Computed values

Nb2N (Pnnm) was studied in SevenNet-0 (machine-learned potential), where its formation energy equals -0.86 eV/atom. Measurements on Nb2N (phase not stated) find a formation enthalpy of -59.9 kcal/mol (298 K).
AgCu2AsTe4 (I-42m) was studied in PET-MAD-S 1.6 (machine-learned potential), where its formation energy equals -0.06 eV/atom.
GePTe3 (R-3) was studied in r2SCAN+D3(BJ) (remark: doubtful: it relaxed to a cell whose proportions differ from the given one's by over 8%; without LO-TO splitting), where its highest phonon wavenumber at q = 0 (without LO–TO splitting) equals 299 1/cm.
Within HSE, Sr2TeCl2 (P-3m1) is found to have a calculated smallest direct gap of 4.119 eV.